Computed values

| crystal | system | method | remark | 0 K thermochemical limit for the reaction [eV] |
|---|---|---|---|---|
| the gas-phase dissociative ionization e⁻ + Si(SiCl3)Cl2 → Si(SiCl3)Cl + Cl⁺ + 2 e⁻ | - | r2SCAN-D4//ωB97X-D3(BJ) | not checked against measurements | 16.78 |
| gas-phase dissociative electron attachment e⁻ + CoCl(tmeda) → Co(tmeda) + Cl⁻ | tmeda: tetramethylethylenediamine | ωB97M-V//ωB97X-D3(BJ) | not checked against measurements; a ground state's spin is unsure | 1.63 |
| dissociative electron capture by InH2(OH) in the gas phase giving InH2 + OH⁻ | - | B2GP-PLYP-D3(BJ)//ωB97X-D3(BJ) | not checked against measurements | 2.20 |
| gas-phase dissociative ionization e⁻ + SiCl3(Me-amd) → SiCl3 + Me-amd⁺ (rearranged) + 2 e⁻ | Me-amd: N,N'-dimethylacetamidinato | B2GP-PLYP-D3(BJ)//ωB97X-D3(BJ) | not checked against measurements | 12.54 |
| dissociation of an isolated MoBr2(CO) molecule into MoBr(CO) and Br⁻ upon capture of a free electron | - | r2SCAN-D4//ωB97X-D3(BJ) | not checked against measurements | -0.27 |
| the gas-phase dissociative ionization e⁻ + GeHCl → GeCl⁺ + H + 2 e⁻ | - | CCSD(T)//ωB97X-D3(BJ) | not checked against measurements | 10.17 |
| gas-phase Mo(CO)4(PF3)⁺ production via e⁻ + Mo(CO)5(PF3) → Mo(CO)4(PF3)⁺ + CO + 2e⁻ | - | B2GP-PLYP-D3(BJ)//ωB97X-D3(BJ) | not checked against measurements | 10.26 |
| gas-phase dissociative ionization e⁻ + MoOCl(OMe) → MoOCl⁺ + OCH3 + 2 e⁻ | - | r2SCAN-D4//ωB97X-D3(BJ) | not checked against measurements | 12.36 |
| dissociation of an isolated HOI molecule into IO and H⁻ upon capture of a free electron | - | r2SCAN-D4//ωB97X-D3(BJ) | not checked against measurements | 3.20 |
| the gas-phase dissociative ionization e⁻ + SiHF3 → SiF3 + H⁺ + 2 e⁻ | - | PBE0-D3(BJ)//ωB97X-D3(BJ) | not checked against measurements | 17.68 |
| the gas-phase dissociative ionization e⁻ + SiMe3(CH2Ph) → SiMe3 + CH2Ph⁺ + 2 e⁻ | - | r2SCAN-D4//ωB97X-D3(BJ) | not checked against measurements | 10.44 |
| gas-phase dissociative ionization e⁻ + ZrCpH3 → ZrH3 + Cp⁺ + 2 e⁻ | - | PBE0-D3(BJ)//ωB97X-D3(BJ) | not checked against measurements | 12.87 |
| the gas-phase dissociative electron attachment e⁻ + Al(allyl)2 → Al(allyl) + allyl⁻ | - | PBE0-D3(BJ)//ωB97X-D3(BJ) | not checked against measurements | 0.85 |
| gas-phase dissociative ionization e⁻ + ZnMe(iPr) → Zn(iPr) + CH3⁺ + 2 e⁻ | - | B2GP-PLYP-D3(BJ)//ωB97X-D3(BJ) | not checked against measurements | 12.69 |
| gas-phase ion-pair process e⁻ + Y(SH)3 → Y(SH)2⁺ + SH⁻ + e⁻ | - | B2GP-PLYP-D3(BJ)//ωB97X-D3(BJ) | not checked against measurements | 8.06 |
| gas-phase electron-impact dissociative ionization WH + e⁻ → H⁺ + W + 2e⁻ | - | r2SCAN-D4//ωB97X-D3(BJ) | not checked against measurements; a ground state's spin is unsure | 16.41 |
| the gas-phase dissociative electron attachment e⁻ + CoCl2 → CoCl⁻ + Cl | - | CCSD(T)//ωB97X-D3(BJ) | not checked against measurements | 2.85 |
| gas-phase dissociative electron attachment e⁻ + InH(OiPr) → InH⁻ + OiPr | - | r2SCAN-D4//ωB97X-D3(BJ) | not checked against measurements | 1.53 |
| gas-phase electron-impact dissociative ionization SeHI + e⁻ → H⁺ + SeI + 2e⁻ | - | ωB97M-V//ωB97X-D3(BJ) | not checked against measurements | 16.38 |
| gas-phase dissociative ionization e⁻ + GeH(OMe) → Ge(OMe)⁺ + H + 2 e⁻ | - | r2SCAN-D4//ωB97X-D3(BJ) | not checked against measurements | 9.40 |
| gas-phase electron-impact dissociative ionization SOBr2 + e⁻ → O⁺ + SBr2 + 2e⁻ | - | ωB97M-V//ωB97X-D3(BJ) | not checked against measurements | 17.91 |
| gas-phase dissociative ionization e⁻ + Ru(OMe)2 → Ru(OMe)⁺ + OCH3 + 2 e⁻ | - | B2GP-PLYP-D3(BJ)//ωB97X-D3(BJ) | not checked against measurements | 10.72 |
| gas-phase electron-impact dissociative ionization ZrHCl + e⁻ → H⁺ + ZrCl + 2e⁻ | - | PBE0-D3(BJ)//ωB97X-D3(BJ) | not checked against measurements; a ground state's spin is unsure | 16.59 |
| gas-phase dissociative ionization e⁻ + Hacac → CH3C(OH)CHCO + CH3⁺ + 2 e⁻ | parent molecule: acetylacetone (enol) | PBE0-D3(BJ)//ωB97X-D3(BJ) | - | 13.74 |